With r2SCAN, we obtain for HfFeCo2 (R-3m) a Co magnetic moment of 1.51 Bohr magnetons.
With r2SCAN, we obtain for Sc2Mg2Ru (I4/mmm) a per-atom electron population of the occupied Sc(3d) states of 1.9, a scandium 3d band centre (filled states only, Fermi level at zero) of -1.82 eV, a per-atom electron population of the occupied Ru(4d) states of 7.5 and a ruthenium 4d band centre (filled states only, Fermi level at zero) of -2.27 eV.